DFT results

Calculations on the wet-etch step in which aqueous HF2⁻ breaks the W-O bond of the WO3 cluster model WO2(OH)-OWO2OH (1 further explicit water, etchant at 1 M, pathway in which the metal is attacked first by the new group) with ωB97M-V/SMD//B3LYP-D4 (remark: this method missed its lab check; the metal has fewer neighbors than in many solids, so may react far more easily than its film; the metal may hold too few waters; with so few waters the barrier may be far off; ωB97M-V's barriers on metals are below measured ones; forms with a further bridge, which can be much lower, were left out) yield a Gibbs free energy barrier at 25 °C (largest rise from the reactants or any preceding minimum) of 38.4 kJ/mol and a common logarithm of the transition-state theory (TST) rate per bond per second in 1 molar etchant at 25 °C of 6.1.

Calculations on a bilayer of GaSe-type Ga2SSe (S-Ga-Ga-Se from the bottom) on PtSe2 in AbC BaaB stacking (sites lettered from the bottom, anions in capitals, strained to a common lattice) with HSE06 on r²SCAN+rVV10 geometries (remark: not checked against measurements) yield a calculated energy band gap of 1.94 eV.

Calculations on a Zn atom (bonded to 4 O; 3.41 Å from the defect) at an O vacancy holding one H (charge -1; as H on metal; the missing O was bonded to 1 In and 2 Zn; nearest metals Zn at 1.9 Å, Zn at 2.0 Å, In at 2.4 Å, In at 2.7 Å and Zn at 2.8 Å) in amorphous InGaZnO_x (In/Ga/Zn molar ratio 5/1/6) with r²SCAN (remark: not checked against measurements; a learned potential made the glass; metals trap two of the electrons, and in HSE06 such forms are almost never as stable as charge +1; without the cell's charged background, about 0.2 eV higher per unit of positive charge; with the core hole its sign may differ) yield an initial-state contribution to the Zn 1s binding energy shift from the average over Zn atoms in the defect-free film of -0.04 eV and an initial-state Zn 1s core-level binding energy shift relative to the same atom in the defect-free structure of 0.00 eV.

Calculations on interstitial H in amorphous In2O3 (in cells of 150 atoms) (mean over sites) with HISS (remark: a learned potential made the glass; not checked against measurements; leaves out levels buried in the valence band, so may be too shallow; some of its traps are shallow in r2SCAN, and may ionise in a larger cell) yield an occupied KS defect state energy referenced to the conduction-band minimum in the -1 charge state, as OH beside two trapped electrons of -0.84 eV.